{"compound": "Cu", "space_group": "Fm-3m", "system": "(110) surface, 5.1 Å film", "method": "PBEsol", "surface energy [J/m²]": 1.89, "lab value": "Cu (Fm-3m): mean surface energy = 1.67 J/m²"}
{"compound": "orthorhombic barium diiodide", "space_group": "Pnma, no. 62", "system": "(001) face, film 5.4 angstroms in thickness", "method": "PBE", "surface energy [J/m²]": 0.03}